First-principles data

Task: estimate the DFT (PBEsol) result for Ta₅Mn₄Fe [P4/mmm, No. 123] (16 GPa).
Answer: magnetization M 0.06 Bohr magnetons per atom

Task: estimate the HSEsol result for NaVF₃ [Imma, No. 74].
Answer: magnetization M 0.60 Bohr magnetons per atom

Q: What does r²SCAN+D3(BJ) give for Sr₂TiRuO₆ [I4/mmm, No. 139]?
A: The magnetization M is 0.20 Bohr magnetons per atom.

Q: What does HSE06 hybrid DFT give for C₂H₄N₂NiO₄ [P2₁/c, No. 14] (remark: not the ground state)?
A: The magnetization M is 0.15 Bohr magnetons per atom.

Q: What does LAK give for Ca₂RuBiO₆ [C2/m, No. 12]?
A: The magnetization M is 0.30 Bohr magnetons per atom.

Task: estimate the PBE0 result for CdMnSe₂ [Cm, No. 8] (+0.8% equibiaxial strain in (001)).
Answer: magnetization M 0.00 Bohr magnetons per atom

Q: What does DFT (PBEsol) give for Ba₂Fe₂OSe₂H₂ [I4/mmm, No. 139]?
A: The magnetization M is 0.87 Bohr magnetons per atom.

Task: estimate the r2SCAN meta-GGA result for Co2Cu5Al [R-3m] (+1.5% uniaxial strain along [0001]).
Answer: magnetization M 0.45 Bohr magnetons per atom

Q: What does DFT (PBEsol) give for GdAgO₂ [R3̄m, No. 166]?
A: The magnetization M is 1.75 Bohr magnetons per atom.

Task: estimate the HSE06 hybrid DFT result for Fe₆Ga₂N [P4/mmm, No. 123] (+2.4% equibiaxial strain in (001)).
Answer: magnetization M 1.72 Bohr magnetons per atom

Q: What does TASK give for NaMnPO₅ [P1̄, No. 2]?
A: The magnetization M is 0.00 Bohr magnetons per atom.

Task: estimate the HLE17 result for CrNi7 [P4/mmm].
Answer: magnetization M 0.87 Bohr magnetons per atom

Q: What does DFT-LDA give for MnAgIn₂Te₄ [I4̄2m, No. 121] (-3% equibiaxial strain in (001))?
A: The magnetization M is 0.52 Bohr magnetons per atom.

Task: estimate the DFT (PBEsol) result for KMnCl₃ [Pm3̄m, No. 221] (4 GPa).
Answer: magnetization M 0.00 Bohr magnetons per atom

Task: estimate the SCAN result for CdMnS2 [Cm] (-1% biaxial strain in the (100) plane).
Answer: magnetization M 0.00 Bohr magnetons per atom

Task: estimate the r2SCAN meta-GGA result for Nb4VC3 [P63/mmc].
Answer: magnetization M 0.33 Bohr magnetons per atom

Q: What does DFT (PBEsol) give for Mo₂Ru₇Co₃ [Pm, No. 6] (strained +4.5% in shear between [100] and [010])?
A: The magnetization M is 0.03 Bohr magnetons per atom.

Q: What does AM05 give for CMn₂ [P3̄m1, No. 164]?
A: The magnetization M is 1.17 Bohr magnetons per atom.

Q: What does HSE06 hybrid DFT give for Fe₃Co₄Si₂ [P3̄m1, No. 164]?
A: The magnetization M is 1.74 Bohr magnetons per atom.

Q: What does DFT (PBEsol) give for Co₇Sn [Fm3̄m, No. 225]?
A: The magnetization M is 1.26 Bohr magnetons per atom.

Task: estimate the SOGGA result for Ba₂RuFeO₆ [P4/mmm, No. 123] (P4/mmm atomic arrangement with 67% mixed pairs) (remark: doubtful: the result may owe much to the strain of another method's geometry).
Answer: magnetization M 0.47 Bohr magnetons per atom

Q: What does r²SCAN+D3(BJ) give for HfZrV₂Se₈ [P2/m, No. 10] (1 GPa)?
A: The magnetization M is 0.19 Bohr magnetons per atom.

Q: What does optB88-vdW give for WMn3Te8 [R-3m]?
A: The magnetization M is 0.79 Bohr magnetons per atom.

Task: estimate the BEEF-vdW result for MnCo₂Ga₃ [P4/mmm, No. 123] (4 GPa).
Answer: magnetization M 0.39 Bohr magnetons per atom